We ran DFT (r2SCAN) on the iron interstitial in beta-Si<sub>3</sub>N<sub>4</sub> (space group #176) (total spin moment of 3 μB in the +1 charge state and 2 μB in the 0 charge state) (remark: such values missed their lab check) and found that its photoluminescence linewidth at 0 K for recombination of a conduction-band electron with the defect in charge state +1 is 0.50 eV and its PL band width W(0 K) for hole capture by the 0 state is 0.53 eV.
We ran r2SCAN+rVV10//rev-vdW-DF2 on the reaction Ru(C2H5)Cp(CO)2* → Ru(C2H5)Cp(CO)* + CO* on Ru(10-15) (remark: the same calculation in rev-vdW-DF2 missed its lab check) and found that its forward barrier E<sub>a</sub>,fwd, referenced to the adsorbed reactant is 0.28 eV and its transition-state energy relative to the gas-phase reactant is -3.74 eV.
When the electron-attachment-induced fragmentation of vapor-phase RuOF<sub>4</sub> into RuOF<sub>3</sub>⁻ and neutral F is calculated with B2GP-PLYP-D3(BJ)//ωB97X-D3(BJ) (remark: not checked against measurements; a ground state's spin is unsure), the thermodynamic energy threshold E<sub>thr</sub> at 0 K is -0.27 eV.
We ran ωB97M-V//ωB97X-D3(BJ) on the gas-phase ion-pair formation e⁻ + PGMEA → CH3OCH2CH(O)CH3⁻ + CH3CO⁺ + e⁻ (parent molecule: 1-methoxy-2-propyl acetate) (remark: not checked against measurements) and found that its thermodynamic energy threshold E<sub>thr</sub> at 0 K is 9.23 eV.
When a Ge dangling bond (backed by three Ge) near the interface of Al2O3 on Ge(001) (0.7 Å into the Ge from interface 1, the upper (001) face of Ge against Al2O3, total charge +1, reaction: among the atoms of Ge-H + H in a bond of the channel, a step that breaks Ge-Ge, Ge-H, Ge-O and Ge-H and forms Ge-Ge, Ge-O and O-H) is calculated with r2SCAN + harmonic transition-state theory (remark: one path at one site in one model; a more direct path may be much lower; more than one step, with one saddle converged; only H's modes are counted, with one too many at the saddle; no tunnelling; not checked against measurements), the k<sub>r</sub>,H/k<sub>r</sub>,D at 125 °C is 2.9 and the k<sub>r</sub>,H/k<sub>r</sub>,D at 400 °C is 1.8.
When a complex of substitutional carbon and the fluorine interstitial in diamond-cubic Ge (space group #227) (at the experimental lattice parameters, charge state +1) is calculated with DFT (r2SCAN) (remark: such values missed their lab check; one k-point can split like atoms by about 0.3 eV), the Ge 2p E<sub>B</sub>(defective) − E<sub>B</sub>(pristine) in the initial-state picture for an atom 1.3 Å from the defect centre is 1.19 eV, the average change in germanium 2p binding energy from its perfect-crystal value for 2 atoms 2.5 Å from the defect center (initial-state approximation) is 0.69 eV, the initial-state Ge 2p core-level binding-energy shift relative to the perfect crystal (single atom 3.3 Å from the defect center, lower value of the 2 inequivalent sites at that distance) is 0.52 eV, the initial-state chemical shift of the germanium 2p binding energy, referenced to the perfect lattice, for the atom with the higher value of 2 distinct kinds lying 3.3 Å from the centre of the defect is 0.90 eV, the average change in germanium 2p binding energy from its perfect-crystal value for 2 atoms 3.4 Å from the defect center (initial-state approximation) is 0.30 eV and the average change in germanium 2p binding energy from its perfect-crystal value for 2 atoms 3.5 Å from the defect center (initial-state approximation) is 0.31 eV.
When the fluorine-on-oxygen substitutional defect in InGaZnO<sub>4</sub> (amorphous) (in place of an O atom that had two Ga neighbors at 1.83 and 1.85 Å and one Zn neighbor at 1.96 Å) is calculated with HSE06 (relaxed in HSE06) (remark: a learned potential made the glass; not checked against measurements; one site in one model; the ion has left its site, so it's more like an interstitial near a neutral vacancy), the (+/−) charge transition level below the CBM is -0.55 eV.
We ran transition-state theory on r2SCAN+rVV10 on the reaction Si-N + H2 → Si-H + H-N of one molecule with one Si-N bond in glassy Si<sub>2</sub>N<sub>2</sub>O (one typical 1.69 Å Si–N bond, bonded neighbours: 1 O and 3 N for the target Si, 3 Si for the outgoing N, whose back-bonds lie at 90° and 156° to the bond) (remark: not checked against measurements; a learned potential made the glass; the attacked bond doesn't fully break; no tunnelling or back reaction) and found that its log₁₀ A (pre-exponential factor A in s⁻¹, with zero-point correction, 900 °C) is 12.2.
When dissociative electron attachment to gas-phase P(O)H<sub>2</sub> yielding H⁻ and P(O)H is calculated with ωB97M-V//ωB97X-D3(BJ) (remark: not checked against measurements), the thermodynamic energy threshold E<sub>thr</sub> at 0 K is 1.22 eV.
When one extra Co atom in amorphous SiC:H containing 42% H (charge state -1, E<sub>F</sub> at midgap, averaged over the lowest-energy site of each cell) is calculated with r2SCAN+rVV10 on r2SCAN geometries (remark: not checked against measurements; the glass is a bond-switching model; the glass settled further in some cells), the solution energy relative to bulk Co is 1.66 eV and the dissolution energy with respect to a free Co atom is -3.23 eV.
When a complex of boron substituting for silicon and phosphorus substituting for silicon in low quartz (SiO<sub>2</sub>) (charge +1, spin 1/2, about C1 symmetry, nucleus: P with 4 O at 1.51 to 1.54 Å, part of the defect, 3.87 Å from the atom with the most spin) is calculated with PBEsol on HSE06 geometries (remark: the isotropic part lacks core polarization; in a test radical the isotropic part was over 25% off the all-electron value), the isotropic component of the phosphorus-31 hyperfine tensor is -2.90 MHz and the dipolar ³¹P hyperfine coupling T (A∥ = A<sub>iso</sub> + 2T) is 0.35 MHz.
When the electron-attachment-induced fragmentation of vapor-phase CaBr<sub>2</sub> into CaBr⁻ and neutral Br is calculated with r2SCAN-D4//ωB97X-D3(BJ) (remark: not checked against measurements), the thermodynamic energy threshold E<sub>thr</sub> at 0 K is 3.35 eV.
When copper substituting for aluminum in zinc-blende AlAs (space group #216) (BTE-RTA, T = 300 K, q = -2, n<sub>def</sub> = 1e20 cm⁻³, carrier-phonon scattering not included) is calculated with HSE06 (partly with r2SCAN force constants) + T-matrix and Boltzmann transport (remark: the same calculation in r2SCAN missed its lab check on dopants that give free carriers; the defect's scattering is probably a little low), the frequency at which the cumulative κ<sub>L</sub> reaches 50% of its total is 1.6 THz and the MFP at the 50% point of the phonon thermal conductivity accumulation function is 360 nm.
When SiGe:In (F-43m, [In] = 1.5×10²¹ cm⁻³, 6.25% of the Ge sublattice) (ordered alloy, periodically repeated neutral dopants, lattice constants fixed at the undoped r2SCAN values, no SOC) is calculated with TASK on r2SCAN geometries (remark: not checked against measurements), the E<sub>VBM</sub> − E<sub>F</sub> (pristine host, rigid bands, equal hole concentration) is 0.501 eV and the electronic density of states at E<sub>F</sub> from the undoped band structure, held rigid with the same number of valence band holes is 5e+21 per eV per cm³.
We ran r2SCAN+rVV10 on Rh4 cluster on freestanding monolayer MoS<sub>2</sub> with one in 16 top S atoms missing (minimum-energy piled-up or vertical arrangement) and found that its shortest Rh-Rh internuclear distance in the cluster is 2.46 Å, its closest contact with a surface S atom is 2.30 Å, its net Bader charge of the cluster is 0.23 e, its Σm_Hirshfeld over the cluster atoms (spin only) is 3.1 Bohr magnetons and its cluster/support interaction energy with the isolated cluster kept at its adsorbed geometry (positive for attraction) is 7.14 eV.
We ran optB88-vdW//rev-vdW-DF2 on surface decomposition of MoOBr<sub>3</sub>* to MoOBr<sub>2</sub>* + Br* on the Si termination of Mo<sub>3</sub>Si(110) (remark: the same calculation in rev-vdW-DF2 missed its lab check; no saddle, as the path falls straight to the products) and found that its forward barrier on the proposed reaction coordinate, measured from the adsorbed reactant is 0.01 eV.
We ran ωB97M-V//ωB97X-D3(BJ) on the gas-phase dissociative ionization e⁻ + VCp → V + Cp⁺ + 2 e⁻ (remark: not checked against measurements; unsure, as CCSD(T) disagrees; a ground state's spin is unsure) and found that its thermodynamic energy threshold E<sub>thr</sub> at 0 K is 11.73 eV.
When the reaction P-O + H2O → P-OH + H-O of one molecule with one P-O bond in BPSG with an atomic ratio B:P:Si = 3:2:14 (modeled as Si<sub>28</sub>B<sub>6</sub>P<sub>4</sub>O<sub>75</sub>) (one typical 1.56 Å bond, attacked P coordination: 4 O, leaving O coordination: 1 P + 1 Si, angle at leaving O: 147°, molecule adjacent, before reaction) is calculated with r2SCAN+rVV10 (remark: the glass is a bond-switching model; other bonds change too), the d(P–O) between the attacked and leaving atoms is 1.55 Å, the interatomic distance from the attacked P center to the O of the reacting molecule is 3.34 Å, the distance between the O of the molecule and the transferred H is 1.04 Å and the O···H distance (leaving atom to transferred atom) is 2.80 Å.
When *C<sub>2</sub>H<sub>5</sub> → *C<sub>2</sub>H<sub>4</sub> + *H over W(110) is calculated with harmonic transition-state theory on RPBE//rev-vdW-DF2, the log10 of the forward rate coefficient in s⁻¹ at 200 °C is 10.7, the log10 of the forward rate coefficient in s⁻¹ at 300 °C is 11.1, the log10 of the forward rate coefficient in s⁻¹ at 400 °C is 11.4 and the log10 of the site-normalized backward rate constant in s⁻¹ at unit coverages, 300 °C is 5.3.
When HgIn (space group R-3m) (r2SCAN structure) is calculated with HSE06 + Boltzmann transport with a constant mean free path (remark: the same calculation in r2SCAN missed its lab check), the initial slope dρ_H/dB of the ordinary Hall resistivity for B ∥ a at 295 K (negative if electron-like) is -0.350 ×10⁻¹⁰ m³/C, the weak-field ordinary Hall constant at 295 K for a c-axis field (positive if hole-like) is -0.316 ×10⁻¹⁰ m³/C and the directionally averaged low-field Hall coefficient R<sub>0</sub> at T = 295 K is -0.339 ×10⁻¹⁰ m³/C.
We ran RPBE on Co on Rh's site next to a vacancy of Rh in Rh (space group Fm-3m) (in the lowest form on its migration path) (remark: the same calculation in PBEsol missed its lab check) and found that its lowest principal value of the force dipole tensor (positive when it dilates the crystal) is -10.8 eV, its P<sub>2</sub>, elastic dipole tensor eigenvalue with P<sub>1</sub> ≤ P<sub>2</sub> ≤ P<sub>3</sub> (positive for expansion) is -10.4 eV and its largest eigenvalue of the defect force-dipole tensor (positive when the defect expands the lattice) is -9.6 eV.
We ran rev-vdW-DF2 on substitutional Ni on one Si site 1.4 Å below the Si-terminated NiSi<sub>2</sub>(111) surface and found that its Ni z-coordinate relative to the top atoms of the clean slab (positive towards vacuum) is -1.57 Å, its Ni off-centering distance is 0.13 Å, its Ni–Ni separation to the closest nickel atom is 2.45 Å, its d<sub>min</sub>(Ni–Si) is 2.47 Å, its Bader charge on Ni is -0.17 e and its maximum displacement of the host atoms is 0.21 Å.
We ran ωB97X-D3(BJ) on the gas-phase abstraction SiCl(CH3)3 + H → SiCl(CH2)(CH3)2 + H2 and found that its second-product H–H separation for the newly formed bond is 0.76 Å and its H–H Mayer bond order (newly formed bond, second product) is 1.00.
We ran RPBE//rev-vdW-DF2 on the reaction TaH<sub>2</sub>* + H* → TaH* + H<sub>2</sub>* on Si-terminated TaSi<sub>2</sub>(10-12) (remark: this method puts whole depositions too far uphill; the surface itself rearranges) and found that its surface reaction energy ΔE, each adsorbate in its own cell is 0.65 eV.